Computed values

We ran PBEsol on a neutral Zr vacancy (11-fold site) in Zr6CoSe2 [P31m] (27-atom cell) and found that its average DOS within approximately ±0.4 eV of the Fermi level is 0.790 states/eV per atom.